{"formula": "free-standing La₂O₃ (0001) thin film of 4 cation layers (hexagonal, P-3m1)", "case": "indexed on a 3.9 × 3.9 × 6.1 Å cell, 2×2 cell, with 3 HCl taken up on each face per 53 Å² cell", "xc": "r2SCAN+rVV10", "remark": "not checked against measurements; the film left that phase as it relaxed, and what it became depends on the search; the phase may yet survive in DFT; sensitive to the arrangement of H", "change from the bulk in the spacing between cation layers 1 and 2 (counted from the face with the higher vacuum level) [%]": 8.6, "change from the bulk in the spacing between cation layers 2 and 3 (counted from the face with the higher vacuum level) [%]": 1.7, "change from the bulk in the spacing between cation layers 3 and 4 (counted from the face with the higher vacuum level) [%]": 8.2}
{"formula": "isolated slab with 5 metal-atom layers built from bulk non-polar Pbcn Hf₀.₅Zr₀.₅O₂ in the (111) orientation", "case": "indexed on a 4.9 × 5.7 × 5.2 Å cell, Hf and Zr in alternate planes, at -1.5% biaxial strain, bare", "xc": "r2SCAN+rVV10", "remark": "this method missed its lab check; it may have no barrier to the lower form; only metastable", "change from the bulk in the spacing between cation layers 1 and 2 (counted from the polarization's positive face) [%]": -6.8, "change from the bulk in the spacing between cation layers 2 and 3 (counted from the polarization's positive face) [%]": -5.3, "change from the bulk in the spacing between cation layers 3 and 4 (counted from the polarization's positive face) [%]": -2.8, "change from the bulk in the spacing between cation layers 4 and 5 (counted from the polarization's positive face) [%]": 1.9}
{"formula": "unsupported (111) thin film of fluorite-structured CeO₂ (Fm-3m) with 5 cation layers", "case": "with 3 HF taken up on each face per 51 Å² cell", "xc": "r2SCAN+rVV10", "remark": "not checked against measurements", "change from the bulk in the spacing between cation layers 1 and 2 (counted from the surface, mean of both faces) [%]": 0.2, "change from the bulk in the spacing between cation layers 2 and 3 (counted from the surface, mean of both faces) [%]": 0.0}
{"formula": "a free-standing (111) film of 5 cation layers cut from non-polar orthorhombic (Pbcn) HfO2", "case": "indexed on a 4.9 × 5.7 × 5.2 Å cell, at -3% biaxial strain, bare", "xc": "r2SCAN+rVV10", "remark": "this method missed its lab check; it may have no barrier to the lower form; only metastable", "change from the bulk in the spacing between cation layers 1 and 2 (counted from the face with the higher vacuum level) [%]": 3.0, "change from the bulk in the spacing between cation layers 2 and 3 (counted from the face with the higher vacuum level) [%]": -1.9, "change from the bulk in the spacing between cation layers 3 and 4 (counted from the face with the higher vacuum level) [%]": -4.1, "change from the bulk in the spacing between cation layers 4 and 5 (counted from the face with the higher vacuum level) [%]": -5.5}
{"formula": "unsupported (100)-oriented slab of 6 cation layers from the P42/mnm body-centred tetragonal polymorph of GaN", "case": "indexed on a 5.5 × 5.5 × 3.2 Å cell, 2×1 cell, with 4 H2O taken up on each face per 35 Å² cell", "xc": "r2SCAN+rVV10", "remark": "not checked against measurements", "change from the bulk in the spacing between cation layers 1 and 2 (counted from the surface, mean of both faces) [%]": 0.0, "change from the bulk in the spacing between cation layers 2 and 3 (counted from the surface, mean of both faces) [%]": -0.8, "change from the bulk in the spacing between cation layers 3 and 4 (counted from the surface, mean of both faces) [%]": -0.4}
{"formula": "unsupported (211) nanosheet comprising 5 cationic layers of antipolar Pbca-ZrO₂", "case": "indexed on a 10.1 × 5.3 × 5.1 Å cell, with 4 × (O replaced by NH) on each face per 91 Å² cell", "xc": "r2SCAN+rVV10", "remark": "not checked against measurements", "change from the bulk in the spacing between cation layers 1 and 2 (counted from the surface, mean of both faces) [%]": -0.3, "change from the bulk in the spacing between cation layers 2 and 3 (counted from the surface, mean of both faces) [%]": 0.2}
{"formula": "(001) slab in vacuum with 6 cation layers cleaved from bulk α-PbO₂-type GeO₂ (space group Pbcn)", "case": "indexed on a 4.3 × 5.3 × 4.8 Å cell, 2×1 cell, with 2 H2O taken up on each face per 46 Å² cell", "xc": "r2SCAN+rVV10", "remark": "not checked against measurements", "change from the bulk in the spacing between cation layers 1 and 2 (counted from the surface, mean of both faces) [%]": 0.2, "change from the bulk in the spacing between cation layers 2 and 3 (counted from the surface, mean of both faces) [%]": 0.2, "change from the bulk in the spacing between cation layers 3 and 4 (counted from the surface, mean of both faces) [%]": -0.1}